Nb6Mo6Pb2SiGe in R3 was studied in r²SCAN+SOC (remark: doubtful: it includes the strain energy of another functional's geometry), where its Nb3Mo3PbGe–Nb3Mo3PbSi mixing energy (R3 endmembers as reference) equals -0.825 meV/atom.